Computed values

Q: What does DFT-LDA give for orthorhombic CoNi3Si8 in Pmmm?
A: The density of states within about 0.4 eV of the Fermi energy is 0.187 states/eV per atom.

Task: estimate the PET-OMat-S (machine-learned potential) result for a (11-20) slab of trigonal Si2CGe in P3m1 (film 3.5 angstroms in thickness).
Answer: surface energy 0.7 J m⁻²